First-principles data

Within r2SCAN+rVV10, tetragonal ordered Mg₀.₅Zn₀.₅S (#122) (temperature: 300) is found to have a lattice contribution to the thermal conductivity at 300 K, maximized over direction (Boltzmann equation, r2SCAN functional) of 15.27 W/mK, a directionally averaged lattice thermal conductivity κl at 300 K for a monoisotopic composition (Peierls–Boltzmann equation, r2SCAN) of 15.15 W/mK, a Γ_4ph/Γ_total of heat-carrying phonons at 300 K (r2SCAN, BTE) of 9.0 %, a mean free path above which phonons carry half of the heat at 300 K (Boltzmann transport, r²SCAN) of 212.8 nm, a lattice thermal conductivity κa at 300 K from r2SCAN BTE calculations of 14.39 W/mK and a lattice thermal conductivity along the b axis at 300 K (BTE, r2SCAN) of 14.39 W/mK.
tetragonal Be1 N4 Si2 Zn1 (#82) was studied in r2SCAN, where its lattice contribution to the thermal conductivity at 300 K, maximized over direction (Boltzmann equation, r2SCAN functional) equals 61.39 W/mK.
triclinic cadmium diphosphate (#2) was studied in r2SCAN, where its lattice contribution to the thermal conductivity at 300 K, maximized over direction (Boltzmann equation, r2SCAN functional) equals 2.22 W/mK.
tetragonal Be1 Te2 Zn1 (#115) was studied in r2SCAN, where its lattice contribution to the thermal conductivity at 300 K, maximized over direction (Boltzmann equation, r2SCAN functional) equals 21.27 W/mK.
Within r2SCAN, orthorhombic As3 Ba3 Nb1 O1 (#62) is found to have a lattice contribution to the thermal conductivity at 300 K, maximized over direction (Boltzmann equation, r2SCAN functional) of 2.49 W/mK.
orthorhombic As1 Mg1 P1 Si1 (#24) was studied in r2SCAN, where its lattice contribution to the thermal conductivity at 300 K, maximized over direction (Boltzmann equation, r2SCAN functional) equals 19.11 W/mK.
orthorhombic As1 In1 O3 (#62) (temperature: 300) was studied in r2SCAN, where its lattice contribution to the thermal conductivity at 300 K, maximized over direction (Boltzmann equation, r2SCAN functional) equals 8.60 W/mK, its directionally averaged lattice thermal conductivity κl at 300 K for a monoisotopic composition (Peierls–Boltzmann equation, r2SCAN) equals 8.18 W/mK, its Γ_4ph/Γ_total of heat-carrying phonons at 300 K (r2SCAN, BTE) equals 3.8 %, its mean free path above which phonons carry half of the heat at 300 K (Boltzmann transport, r²SCAN) equals 40.9 nm, its lattice thermal conductivity κa at 300 K from r2SCAN BTE calculations equals 7.48 W/mK and its lattice thermal conductivity along the b axis at 300 K (BTE, r2SCAN) equals 8.38 W/mK.
Within r2SCAN, monoclinic Al2 Ga1 N3 (#8) (temperature: 300, grain: 100) is found to have a lattice contribution to the thermal conductivity at 300 K, maximized over direction (Boltzmann equation, r2SCAN functional) of 156.10 W/mK, a directionally averaged lattice thermal conductivity κl at 300 K for a monoisotopic composition (Peierls–Boltzmann equation, r2SCAN) of 134.52 W/mK, a Γ_4ph/Γ_total of heat-carrying phonons at 300 K (r2SCAN, BTE) of 2.0 %, a mean free path above which phonons carry half of the heat at 300 K (Boltzmann transport, r²SCAN) of 620.8 nm, a lattice thermal conductivity κa at 300 K from r2SCAN BTE calculations of 110.16 W/mK and a lattice thermal conductivity along the b axis at 300 K (BTE, r2SCAN) of 156.10 W/mK.
orthorhombic Se4 Sn1 Zr1 (#44) was studied in r2SCAN+rVV10, where its lattice contribution to the thermal conductivity at 300 K, maximized over direction (Boltzmann equation, r2SCAN functional) equals 5.25 W/mK.